Simulation summary

* Mn2RhPd in Fm-3m: DFT (r2SCAN) density 9.14 g/cm³, energy above competing phases 20 meV/atom, cohesive energy 4.46 eV/atom, states at Fermi level 0.31 per eV per atom
* Pb2SnCl6 in P-62m: vdW-DF-cx density 5.65 g/cm³, energy above competing phases 19 meV/atom
* Ca2LaN2 in P-3m1: DFT (r2SCAN) density 3.69 g/cm³, energy above competing phases 15 meV/atom, cohesive energy 4.67 eV/atom, states at Fermi level 0.16 per eV per atom
* CuBr in Fm-3m: r2SCAN+rVV10 density 6.34 g/cm³, energy above competing phases 174 meV/atom, cohesive energy 2.99 eV/atom [experiment: CuBr (F-43m): cohesive energy = 557 kJ/mol, or 2.89 eV per atom (heats of formation); CuBr (γ, F-43m): density = 5.137 g/cm³ (289 K, pycnometry)]